Simulation summary

* NbAl5 in P-62c: DFT-r2SCAN bulk elastic modulus 117 GPa
* Na3SbSeS3 in R3c: DD-r2SCANH with spin-orbit coupling calculated electronic band gap 3.46 eV
* DyMgGa in P-62m: DFT-r2SCAN formation energy -0.57 eV atom⁻¹
* Cu2In2Mo9Se11 in C2/c: DFT-HSE06 cell volume per atom 21.0 Å^3/atom